non-crystalline HfO2 with 6.7 surface OH groups per square nanometer, reaction O-[C4H12NSi]* + HfCl4 → O-HfCl3* + [C4H12NSi]Cl at a full inhibitor layer of bis(dimethylamino)dimethylsilane (bound by SiMe2(NMe2)2 + H* → SiC4H12N* + C2H7N; 1.7 per nm²), A = 1.19 nm², P = 10 Pa
functional: transition-state theory on r2SCAN+rVV10
remark: not checked against measurements; an unconfirmed saddle; one patch of a glass that a learned potential made; with estimated vibrations
log10 of the prefactor of the reaction from the adsorbed state in s⁻¹ at 250 °C: 13.1
log10 of the surface reaction rate constant relative to the adsorbed state, k in s⁻¹, T = 250 °C: -17.4

pristine Cu(111), reaction Hf(OtBu)4 → Hf(OtBu)3* + OtBu* (Hf(OtBu)4 = tetrakis(tert-butoxo)hafnium) at a full inhibitor layer of ethanol (bound by EtOH → C2H5O* + ½ H2; 4.7 per nm²), less one molecule per cell,, A = 1.48 nm², P = 10 Pa
functional: transition-state theory on r2SCAN+rVV10
remark: not checked against measurements; includes a rearrangement of the surface; the inhibitors move aside, over an unknown barrier; with estimated vibrations
log10 of the prefactor of the reaction from the adsorbed state in s⁻¹ at 250 °C: 12.7
log10 of the surface reaction rate constant relative to the adsorbed state, k in s⁻¹, T = 250 °C: -1.4

a-Si3N4 surface bearing 4.3 NH2 groups and 4.3 NH groups per nm², reaction N-[C3H7Cl2Si]* + MoCl5 → N-MoCl4* + [C3H7Cl2Si]Cl at a full inhibitor layer of trichloro(propyl)silane (bound by Si(nPr)Cl3 + H* → SiC3H7Cl2* + HCl; 2.6 per nm²), A = 1.16 nm², P = 10 Pa
functional: transition-state theory on r2SCAN+rVV10
remark: not checked against measurements; from a constrained structure, not a true saddle; its edge-sharing tetrahedra may be unusually reactive; one patch of a glass that a learned potential made; the slab has a lower form; with estimated vibrations
log10 of the prefactor of the reaction from the adsorbed state in s⁻¹ at 400 °C: 10.7
log10 of the surface reaction rate constant relative to the adsorbed state, k in s⁻¹, T = 400 °C: -17.1

a-MoO3 with 4.1 OH/nm² (Mo native oxide model), reaction Ru(tmm)(CO)3 → Ru(tmm)(CO)2* + CO (Ru(tmm)(CO)3 = tricarbonyl(trimethylenemethane)ruthenium), A = 1.46 nm², P = 10 Pa
functional: transition-state theory on r2SCAN+rVV10
remark: this method missed its lab check on sticking probabilities; a lower path may exist; its electronic state is in doubt; may be too low, as electrons probably enter the slab's coarsely sampled conduction band; one patch of a glass that a learned potential made; with estimated vibrations
log10 of the prefactor of the reaction from the adsorbed state in s⁻¹ at 250 °C: 13.2
log10 of the surface reaction rate constant relative to the adsorbed state, k in s⁻¹, T = 250 °C: -4.9

bare Ru(0001), reaction Ta(NMe2)5 → Ta(NMe2)4* + NMe2* (Ta(NMe2)5 = pentakis(dimethylamido)tantalum) at a full inhibitor layer of bis(dimethylamino)dimethylsilane (bound by SiMe2(NMe2)2 → SiC6H17N2* + ½ H2; 1.9 per nm²), 1.57 nm² cell, gas at 10 Pa
functional: transition-state theory on r2SCAN+rVV10
remark: not checked against measurements; an unconfirmed saddle; the inhibitors move aside, over an unknown barrier; with estimated vibrations
log10 of the prefactor of the reaction from the adsorbed state in s⁻¹ at 250 °C: 9.0
log10 of the surface reaction rate constant relative to the adsorbed state, k in s⁻¹, T = 250 °C: -13.9

pristine Mo(110), reaction Mo(CO)6 → Mo(CO)5* + CO* at a full inhibitor layer of pyridine (bound by pyridine → C5H4N* + ½ H2; 4.6 per nm²), less one molecule per cell,, A = 1.54 nm², P = 10 Pa
functional: transition-state theory on r2SCAN+rVV10
remark: not checked against measurements; from a constrained structure, not a true saddle; the rate leaves out the wait in a deeper state, so may be far too fast; the top may be a constrained point on the way into the layer; with estimated vibrations
log10 of the prefactor of the reaction from the adsorbed state in s⁻¹ at 250 °C: 10.8
log10 of the surface reaction rate constant relative to the adsorbed state, k in s⁻¹, T = 250 °C: 12.1
log10 of the rate constant of the reverse reaction in s⁻¹ at 250 °C: -4.5
log10 of the reaction probability per surface collision at 250 °C: -0.6

non-crystalline SiO2 with 4.1 surface OH groups per square nanometer, reaction [CH3O3S]* + Ru(EtCp)2 → EtCp* + [CH3O3S]Ru(EtCp) (Ru(EtCp)2 = bis(ethylcyclopentadienyl)ruthenium) at a full inhibitor layer of methanesulfonic acid (bound by MeSO3H + OH* → CH3SO3* + H2O; 3.4 per nm²), A = 1.45 nm², P = 10 Pa
functional: transition-state theory on r2SCAN+rVV10
remark: not checked against measurements; from a constrained structure, not a true saddle; one patch of a glass that a learned potential made; the constraint may raise the top; the slab has a lower form; with estimated vibrations
log10 of the prefactor of the reaction from the adsorbed state in s⁻¹ at 250 °C: 11.1
log10 of the surface reaction rate constant relative to the adsorbed state, k in s⁻¹, T = 250 °C: -25.0

hydroxylated m-ZrO2(-111) with 4.5 bridging OH/nm², reaction O-H* + MoCl5 → O-MoCl4* + HCl at a full inhibitor layer of butylphosphonic acid (bound by BuPO3H2 + OH* → PC4H10O3* + H2O; 4.5 per nm²), A = 1.33 nm², P = 10 Pa
functional: transition-state theory on r2SCAN+rVV10
remark: not checked against measurements; from a constrained structure, not a true saddle; the reference layer relaxed to a lower form; with estimated vibrations
log10 of the prefactor of the reaction from the adsorbed state in s⁻¹ at 400 °C: 12.4

non-crystalline Al2O3 with 7.2 surface OH groups per square nanometer, reaction ZnEt2 → ZnEt* + Et* (ZnEt2 = diethylzinc), A = 1.11 nm², P = 10 Pa
functional: transition-state theory on r2SCAN+rVV10
remark: this method missed its lab check on sticking probabilities; a higher saddle may lie on the way; a lower path may exist; one patch of a glass that a learned potential made; other bonds change too; the slab has a lower form; with estimated vibrations
log10 of the prefactor of the reaction from the adsorbed state in s⁻¹ at 250 °C: 12.0
log10 of the surface reaction rate constant relative to the adsorbed state, k in s⁻¹, T = 250 °C: 0.7

bare W(110), reaction [C5H14NSi]* + SiH2(NEt2)2 → NEt2* + [C5H14NSi]SiH2(NEt2)* (SiH2(NEt2)2 = bis(diethylamino)silane) at a full inhibitor layer of (dimethylamino)trimethylsilane (bound by SiMe3(NMe2) → SiC5H14N* + ½ H2; 2.0 per nm²), 1.48 nm² cell, gas at 10 Pa
functional: transition-state theory on r2SCAN+rVV10
remark: not checked against measurements; from a constrained structure, not a true saddle; with estimated vibrations
log10 of the prefactor of the reaction from the adsorbed state in s⁻¹ at 250 °C: 11.3
log10 of the surface reaction rate constant relative to the adsorbed state, k in s⁻¹, T = 250 °C: -27.2

clean TiN(100), reaction Ru(PhEt)(Et-chd) → Ru(PhEt)* + Et-chd* (Ru(PhEt)(Et-chd) = (1-ethyl-1,4-cyclohexadiene)(ethylbenzene)ruthenium) at a full inhibitor layer of butanethiol (bound by BuSH → C4H9S* + ½ H2; 5.6 per nm²), A = 1.78 nm², P = 10 Pa
functional: transition-state theory on r2SCAN+rVV10
remark: not checked against measurements; from a constrained structure, not a true saddle; its electronic state is in doubt; the inhibitors move aside, over an unknown barrier; the reference layer relaxed to a lower form; with estimated vibrations
log10 of the prefactor of the reaction from the adsorbed state in s⁻¹ at 250 °C: 13.9
log10 of the surface reaction rate constant relative to the adsorbed state, k in s⁻¹, T = 250 °C: -67.3

non-crystalline TiO2 with 4.1 surface OH groups per square nanometer, reaction Ru(tmm)(CO)3 → Ru(tmm)(CO)2* + CO (Ru(tmm)(CO)3 = tricarbonyl(trimethylenemethane)ruthenium) at a full inhibitor layer of butylphosphonic acid (bound by BuPO3H2 + OH* → PC4H10O3* + H2O; 3.4 per nm²), A = 1.46 nm², P = 10 Pa
functional: transition-state theory on r2SCAN+rVV10
remark: not checked against measurements; one patch of a glass that a learned potential made; with estimated vibrations
log10 of the prefactor of the reaction from the adsorbed state in s⁻¹ at 250 °C: 12.7
log10 of the surface reaction rate constant relative to the adsorbed state, k in s⁻¹, T = 250 °C: -11.2